Nb2CTe (Imm2, no. 44), (1 0 0) facet, 6.4-Å-thick slab by DFT-PBEsol => work function φ 3.77 eV
VNiSi (vanadium nickel silicide) (F-43m, no. 216), (1 1 0) facet, 3.8-Å-thick slab by DFT-PBEsol => work function φ 4.53 eV
B2 IrAl, (1 1 0) facet, 10.6-Å-thick slab by DFT-PBE => work function φ 4.90 eV
Bi2Te3, P substituting for Te (6-fold site) in a sheet, 1 in 21 by optB86b-vdW => work function φ 5.52 eV